Computed values

BEEF-vdW predicts that TiPd2 (001) (I4/mmm, No. 139) (12.9-Å-thick slab) has a WF of 4.87 eV.
r2SCAN predicts that Ba2InSbO6 (Fm-3m) has a calculated widest DOS gap near the Fermi level E_F of 1.583 eV and a calculated energy separation between the highest filled and lowest empty states of 1.583 eV.
r2SCAN gives In replacing Al (next to 9 Al and 3 Ni) in nickel monoaluminide (P-3m1, No. 164) (1 of 27 replaced) a density of electronic states g(E) within roughly 0.4 eV on either side of the Fermi level of 0.708 states/eV per atom.
GAM predicts that La2PtAs2 (P63/mmc, No. 194) (remark: doubtful: it includes the strain energy of another functional's geometry) has a ΔE_f of -0.97 eV atom⁻¹.
r2SCAN gives Hf2Co2Zn (Immm, No. 71) a lattice constant a of 4.008 Å, a b of 5.168 Å, a theoretical density of 11.84 g/cm^3, an average nearest-neighbor distance ⟨d_NN⟩ of 2.443 Å and a mean interatomic distance between hafnium and its 15 nearest neighbouring atoms of 2.961 Å.
PBEsol predicts that D019 Fe3Ge (P63/mmc, No. 194) has a lattice constant a of 5.056 Å and a c lattice constant of 4.143 Å. When it is measured, a = 5.174, c = 4.222 Å (DO19 (Ni3Sn type), powder, X-ray diffraction).
HSE06 gives Hf replacing Ta (site 2 of 4) in Ta2NbCN2 (Cm, No. 8) (1 of 12 replaced) an energy of substitution of 0.40 eV.
MVS gives the (110) surface of Ba2CaSeO6 (Fm-3m) (11.5 Å film) a CBM depth below vacuum of 2.27 eV.
mBJ gives substitutional Be in cubic diamond (carbon) (1 of 54 replaced) a calculated widest DOS gap near the Fermi level E_F of 3.437 eV and a calculated energy separation between the highest filled and lowest empty states of 0.000 eV. When undoped C (diamond, Fd-3m) is measured, the band gap is 5.48 eV (298 K).
r2SCAN+rVV10 predicts that IrPdCo2Si2 (P4mm) has a volume per atom of 12.3 Å³/atom.
LDA predicts that Se replacing Zn in chalcopyrite zinc tin arsenide (1 of 10 replaced) (remark: doubtful: it includes the strain energy of another functional's geometry) has an energy of substitution of 2.15 eV.
r2SCAN gives a neutral vacancy on the Mg sublattice (next to 12 Cu, 1 Mg and 3 Y) in Mg3YCu8 (P1, No. 1) (36-atom simulation cell, with respect to the elemental phases) a formation energy E_f of 1.12 eV.
r2SCAN+rVV10 predicts that Y2OS2 (001) (P21/c, No. 14) (13.4-Å-thick slab) has an ionization energy of 6.29 eV.
LDA gives KMnSbI6 (11-20) (P312, No. 149) (15.1-Å-thick slab) (remark: doubtful: it includes the strain energy of another functional's geometry) a surface energy per unit area of 0.20 J/m2.
mBEEF gives KNaBi2Ti4O12 (Amm2) (remark: doubtful: it relaxed to a cell whose proportions differ from the given one's by over 8%) a calculated widest DOS gap near the Fermi level E_F of 3.053 eV and a calculated energy separation between the highest filled and lowest empty states of 3.053 eV.
PBEsol gives the (10-10) surface of LaIrAl (P-62m) (18.3 Å film) a density of electronic states g(E) within roughly 0.2 eV on either side of the Fermi level of 0.737 states/eV per atom.
TASK gives Pt substituting for Ni (site 3 of 5) in Ni12AlSi3 (P4/mmm) (4.17% Pt) a density of electronic states g(E) within roughly 0.4 eV on either side of the Fermi level of 0.767 states/eV per atom.
HSE06@PBE predicts that the (010) surface of SiGeO4 (Cmmm) (6.1 Å film) has a calculated bandgap of 4.37 eV.
PBEsol+DMFT gives MnCo4Al3 (R-3m, No. 166) a maximum long-time d-shell magnetic moment in the paramagnetic phase of 3.316 μ_B and a max. instantaneous d moment of 3.521 μ_B.
r2SCAN predicts that Al replacing Ge in Ru4Zn2GaGe (P4/mmm, No. 123) (1 of 4 replaced) has an energy of substitution of -0.59 eV.
HSE06 gives a neutral vacancy on the Ba sublattice (9-fold site) in Ba8IrO2 (P-1, No. 2) (33-atom simulation cell, with respect to the elemental phases) (remark: doubtful: it includes the strain energy of another functional's geometry) a formation energy E_f of 1.70 eV.
r2SCAN gives SnGeTe2 (Cm) a volume per atom of 30.6 Å³/atom.
MACE-MPA-0 (machine-learned potential) predicts that TiW2Mn (P4/nmm) has a volume per atom of 14.9 Å³/atom.
HSE06 gives Zr replacing Hf in Mg2HfIn (P4/mmm, No. 123) (1 of 8 replaced) a density of electronic states g(E) within roughly 0.4 eV on either side of the Fermi level of 0.367 states/eV per atom.
PBEsol predicts that Ba2ScTiO6 (Fm-3m, No. 225) has a calculated bandgap of 0.00 eV.
PET-OMAD-S (machine-learned potential) gives Pd2Au6Al (100) (C2/m, No. 12) (7.0-Å-thick slab) a surface energy per unit area of 1.12 J/m2.
PET-MAD-S 1.6 (machine-learned potential) predicts that RbLiPbCl6 (11-20) (P312, No. 149) (13.2-Å-thick slab) has a surface energy per unit area of 0.26 J/m2.
r2SCAN gives VPtSe3Te (Pm) a density of electronic states g(E) within roughly 0.2 eV on either side of the Fermi level of 0.129 states/eV per atom, a degree of spin polarisation around E_F of 16.93 % and a maximum spin magnetic moment on a single atom of 1.363 μ_B.
rev-vdW-DF2 gives Nb3ReSe8 (Cm) a volume per atom of 21.3 Å³/atom.
r2SCAN+D3(BJ) predicts that Te replacing P (next to 3 Al and 1 In) in In5AlP2As4 (P3m1, No. 156) (1 of 8 replaced) (remark: doubtful) has an energy of substitution of 0.50 eV.
BLYP predicts that MnZnGa4O8 (F-43m, No. 216) (remark: doubtful: it includes the strain energy of another functional's geometry) has a ΔE_f of -1.85 eV atom⁻¹.
r2SCAN gives Al replacing Zn in Cu3Zn (P63/mmc, No. 194) (1 of 6 replaced) an energy of substitution of -0.52 eV.